DFT results

With DFT-PBEsol, we obtain for Au-segregated Mo(110)/Ru(0001) coincidence interface (one solute atom per 1.05 nm², matched at 15:16 surface cells, rotated by 24.7°, Ru strained by 3% and 0.9%) (remark: not checked against measurements; an idealized interface, with no sites tried inside the Ru) an E_seg,min (from a bulk Mo substitutional site, negative if bound) of -0.71 eV.
With DFT-r2SCAN, we obtain for Zn at the coincidence interface of Mo(110) with TiN(001) (one solute atom per 0.84 nm², matched at 12:10 surface cells, rotated by 26.2°, TiN strained by -1.9% and -4.1%) (remark: not checked against measurements; an idealized interface, with no sites tried inside the TiN) an E_seg,min (from a bulk Mo substitutional site, negative if bound) of -0.63 eV.
Calculations on S at the coincidence-site interface formed by Mo(110) and wurtzite-type AlN(000-1) with N termination (substituting on the most compressed Mo site, one solute atom per 0.84 nm², matched at 6:5 surface cells, rotated by 19.5°, AlN strained by 1.4% and -0.6%) with DFT-r2SCAN (remark: not checked against measurements; an idealized interface, with no sites tried inside the AlN) yield an E_seg relative to a substitutional site in bulk Mo (negative if bound) of -1.91 eV.
With DFT-r2SCAN, we obtain for Rh at the Σ5 (210)[001] symmetric tilt grain boundary in bcc Mo (substituting on the most compressed Mo site, one solute atom per 0.89 nm²) (remark: this method missed its lab check) an E_seg relative to a substitutional site in bulk Mo (negative if bound) of -0.90 eV.